Simulation summary

We ran DFT-r2SCAN on F₆RhTl₂ (P3̄m1) and found that its electron density of states mass is 14 m_e, its effective density of conduction states at 300 K is 1.3e+21 per cm³, its distance to the next conduction band of its spin is 2.08 eV, its hole mass is 5.7 m_e, its hole density of states mass is 11 m_e and its effective density of valence states at 300 K is 9.3e+20 per cm³.
When C3H5ClN4O4 (P21/c) is calculated with r²SCAN+rVV10, the electron density of states mass is 8.8 m_e, the effective density of conduction states at 300 K is 6.5e+20 per cm³, the distance to the next conduction band is 0.00 eV, the hole mass is 29 m_e, the hole density of states mass is 18 m_e and the effective density of valence states at 300 K is 2e+21 per cm³.
When GeN₄Sr₄ (P2₁/c) is calculated with DFT-r2SCAN, the electron density of states mass is 0.33 m_e, the effective density of conduction states at 300 K is 4.7e+18 per cm³, the distance to the next conduction band is 1.14 eV, the hole mass is 6.0 m_e, the hole density of states mass is 5.0 m_e and the effective density of valence states at 300 K is 2.8e+20 per cm³.
We ran DFT-r2SCAN on HfMg₂N₄Zr (P2/m) and found that its electron density of states mass is 0.92 m_e, its effective density of conduction states at 300 K is 2.2e+19 per cm³, its distance to the next conduction band is 0.00 eV, its hole mass is 0.87 m_e, its hole density of states mass is 2.0 m_e and its effective density of valence states at 300 K is 7.2e+19 per cm³.
When Cl₈Fe₂Hg (C2/m) is calculated with r²SCAN+U+rVV10, the electron density of states mass is 13 m_e, the effective density of conduction states at 300 K is 1.2e+21 per cm³, the distance to the next conduction band of its spin is 0.08 eV, the hole mass is 2.5 m_e, the hole density of states mass is 3.7 m_e and the effective density of valence states at 300 K is 1.8e+20 per cm³.
We ran DFT-r2SCAN on KHC₄O₄Cl₂ (P1) and found that its electron density of states mass is 5.8 m_e, its effective density of conduction states at 300 K is 3.5e+20 per cm³, its distance to the next conduction band is 0.13 eV, its hole mass is 4.5 m_e, its hole density of states mass is 6.1 m_e and its effective density of valence states at 300 K is 3.7e+20 per cm³.
We ran DFT-r2SCAN on K₂NpO₆Sb (Fm3̄m) and found that its electron density of states mass is 2.2 m_e, its effective density of conduction states at 300 K is 8.3e+19 per cm³, its distance to the next conduction band of its spin is 0.55 eV, its distance to the conduction bottom of the other spin is 1.06 eV, its hole mass is 2.6 m_e and its hole density of states mass is 1.6 m_e.
We ran r²SCAN+U on Cs4PaU3O12 (Im-3m) and found that its electron density of states mass is 4.6 m_e, its effective density of conduction states at 300 K is 2.5e+20 per cm³, its distance to the next conduction band of its spin is 0.00 eV, its hole density of states mass is 41 m_e, its effective density of valence states at 300 K is 6.6e+21 per cm³ and its distance to the next valence band of its spin is 0.00 eV.
When TlPF6 (R-3) is calculated with DFT-r2SCAN, the electron density of states mass is 1.6 m_e, the effective density of conduction states at 300 K is 5.1e+19 per cm³, the distance to the next conduction band is 1.62 eV, the hole mass is 3.4 m_e, the hole density of states mass is 12 m_e and the effective density of valence states at 300 K is 1.1e+21 per cm³.
We ran DFT-r2SCAN on LiNaO (P4/nmm) and found that its electron density of states mass is 0.53 m_e, its effective density of conduction states at 300 K is 9.6e+18 per cm³, its distance to the next conduction band is 2.97 eV, its hole mass is 2.6 m_e, its hole density of states mass is 7.9 m_e and its effective density of valence states at 300 K is 5.5e+20 per cm³.
When C₁₆H₁₀Cl₂N₂O₄ (P2₁/c) is calculated with r²SCAN+rVV10, the electron density of states mass is 5.7 m_e, the effective density of conduction states at 300 K is 3.4e+20 per cm³, the distance to the next conduction band is 0.00 eV, the hole mass is 10 m_e, the hole density of states mass is 9.5 m_e and the effective density of valence states at 300 K is 7.4e+20 per cm³.
We ran r²SCAN+U on CaCrLi₂O₄ (I4̄2m) and found that its electron density of states mass is 28 m_e, its effective density of conduction states at 300 K is 3.8e+21 per cm³, its distance to the next conduction band of its spin is 0.00 eV, its hole mass is 7.0 m_e, its hole density of states mass is 8.9 m_e and its effective density of valence states at 300 K is 6.7e+20 per cm³.
When Na₄Se₄Sn (P4̄2₁c) is calculated with r²SCAN+rVV10, the electron density of states mass is 0.29 m_e, the effective density of conduction states at 300 K is 4e+18 per cm³, the distance to the next conduction band is 0.18 eV, the hole mass is 1.1 m_e, the hole density of states mass is 2.0 m_e and the effective density of valence states at 300 K is 6.9e+19 per cm³.
We ran r²SCAN+rVV10 on Ag₂Br₆LiY (R3̄) and found that its electron density of states mass is 0.42 m_e, its effective density of conduction states at 300 K is 6.8e+18 per cm³, its distance to the next conduction band is 0.54 eV, its hole mass is 4.4 m_e, its hole density of states mass is 14 m_e and its effective density of valence states at 300 K is 1.3e+21 per cm³.
We ran r²SCAN+rVV10 on Nd₂Se₆SmTl₃ (C2/m) and found that its electron density of states mass is 2.5 m_e, its effective density of conduction states at 300 K is 9.7e+19 per cm³, its distance to the next conduction band is 0.24 eV, its hole mass is 0.29 m_e, its hole density of states mass is 0.29 m_e and its effective density of valence states at 300 K is 3.9e+18 per cm³.
When Ca₂Cs₃PaSe₆ (C2/m) is calculated with r²SCAN+rVV10, the electron density of states mass is 23 m_e, the effective density of conduction states at 300 K is 2.7e+21 per cm³, the distance to the next conduction band is 0.16 eV, the hole mass is 2.6 m_e, the hole density of states mass is 4.2 m_e and the effective density of valence states at 300 K is 2.2e+20 per cm³.
We ran DFT-r2SCAN on LiTaSiO5 (C2/c) and found that its electron density of states mass is 3.2 m_e, its effective density of conduction states at 300 K is 1.4e+20 per cm³, its distance to the next conduction band is 0.26 eV, its hole mass is 3.3 m_e, its hole density of states mass is 7.9 m_e and its effective density of valence states at 300 K is 5.6e+20 per cm³.
We ran r²SCAN+rVV10 on Bi₂S₆SnSr (R3) and found that its electron density of states mass is 4.2 m_e, its effective density of conduction states at 300 K is 2.1e+20 per cm³, its distance to the next conduction band is 0.80 eV, its hole mass is 0.74 m_e, its hole density of states mass is 0.73 m_e and its effective density of valence states at 300 K is 1.6e+19 per cm³.
When BrF₆O₂Sb (P2/c) is calculated with r²SCAN+rVV10, the electron density of states mass is 5.1 m_e, the effective density of conduction states at 300 K is 2.8e+20 per cm³, the distance to the next conduction band is 0.09 eV, the hole mass is 11 m_e, the hole density of states mass is 15 m_e and the effective density of valence states at 300 K is 1.5e+21 per cm³.
We ran r²SCAN+U on Gd2W2O7 (I41/a) and found that its electron density of states mass is 1.0 m_e, its effective density of conduction states at 300 K is 2.6e+19 per cm³, its distance to the next conduction band of its spin is 0.42 eV, its distance to the conduction bottom of the other spin is 0.97 eV, its hole mass is 1.9 m_e and its hole density of states mass is 3.7 m_e.
When F₈Mn₄O (Cc) is calculated with r²SCAN+U, the electron density of states mass is 12 m_e, the effective density of conduction states at 300 K is 1e+21 per cm³, the distance to the next conduction band of its spin is 0.00 eV, the hole mass is 18 m_e, the hole density of states mass is 14 m_e and the effective density of valence states at 300 K is 1.3e+21 per cm³.
When FKNb₂O₆Sr (Immm) is calculated with DFT-r2SCAN, the electron density of states mass is 1.6 m_e, the effective density of conduction states at 300 K is 4.9e+19 per cm³, the distance to the next conduction band is 0.02 eV, the hole mass is 1.5 m_e, the hole density of states mass is 2.6 m_e and the effective density of valence states at 300 K is 1.1e+20 per cm³.
We ran r²SCAN+rVV10 on Ca(SH)I (P63mc) and found that its electron density of states mass is 1.8 m_e, its effective density of conduction states at 300 K is 5.9e+19 per cm³, its distance to the next conduction band is 0.13 eV, its hole mass is 1.4 m_e, its hole density of states mass is 2.4 m_e and its effective density of valence states at 300 K is 9.3e+19 per cm³.
We ran DFT-r2SCAN on monoclinic lanthanum vanadate and found that its electron density of states mass is 13 m_e, its effective density of conduction states at 300 K is 1.2e+21 per cm³, its distance to the next conduction band is 0.00 eV, its hole mass is 4.4 m_e, its hole density of states mass is 4.2 m_e and its effective density of valence states at 300 K is 2.2e+20 per cm³.
When AgS₂Sc (P3̄m1) is calculated with DFT-r2SCAN, the electron density of states mass is 1.4 m_e, the effective density of conduction states at 300 K is 4e+19 per cm³, the distance to the next conduction band is 1.74 eV, the hole mass is 0.49 m_e, the hole density of states mass is 0.93 m_e and the effective density of valence states at 300 K is 2.3e+19 per cm³.
We ran r²SCAN+U+rVV10 on Br₆KNpV (P3̄1c) and found that its electron density of states mass is 18 m_e, its effective density of conduction states at 300 K is 1.9e+21 per cm³, its distance to the next conduction band of its spin is 0.00 eV, its hole density of states mass is 16 m_e, its effective density of valence states at 300 K is 1.6e+21 per cm³ and its distance to the next valence band of its spin is 0.00 eV.
We ran DFT-r2SCAN on IO₆SrY (P3̄1c) and found that its electron density of states mass is 0.72 m_e, its effective density of conduction states at 300 K is 1.5e+19 per cm³, its distance to the next conduction band is 0.36 eV, its hole mass is 6.5 m_e, its hole density of states mass is 10 m_e and its effective density of valence states at 300 K is 8.2e+20 per cm³.
When NaBeInBr4 (P21/m) is calculated with r²SCAN+rVV10, the electron density of states mass is 0.77 m_e, the effective density of conduction states at 300 K is 1.7e+19 per cm³, the distance to the next conduction band is 0.38 eV, the hole mass is 0.91 m_e, the hole density of states mass is 1.5 m_e and the effective density of valence states at 300 K is 4.4e+19 per cm³.
We ran DFT-r2SCAN on RaTa2V2O11 (R-3m) and found that its electron density of states mass is 1.8 m_e, its effective density of conduction states at 300 K is 6.3e+19 per cm³, its distance to the next conduction band is 0.00 eV, its hole mass is 2.5 m_e, its hole density of states mass is 3.6 m_e and its effective density of valence states at 300 K is 1.7e+20 per cm³.
We ran r²SCAN+rVV10 on Ba₂Sb₂Sr (P3̄m1) and found that its electron density of states mass is 0.63 m_e, its effective density of conduction states at 300 K is 1.2e+19 per cm³, its distance to the next conduction band is 1.09 eV, its hole mass is 0.40 m_e, its hole density of states mass is 0.57 m_e and its effective density of valence states at 300 K is 1.1e+19 per cm³.
When AcBa₂F₈Rb (I4̄m2) is calculated with DFT-r2SCAN, the electron density of states mass is 0.54 m_e, the effective density of conduction states at 300 K is 9.9e+18 per cm³, the distance to the next conduction band is 0.67 eV, the hole mass is 15 m_e, the hole density of states mass is 19 m_e and the effective density of valence states at 300 K is 2.1e+21 per cm³.
When AgCl₄MnRb (P2₁/m) is calculated with r²SCAN+U+rVV10, the electron density of states mass is 0.46 m_e, the effective density of conduction states at 300 K is 7.9e+18 per cm³, the distance to the next conduction band of its spin is 0.73 eV, the hole mass is 3.1 m_e, the hole density of states mass is 7.3 m_e and the effective density of valence states at 300 K is 5e+20 per cm³.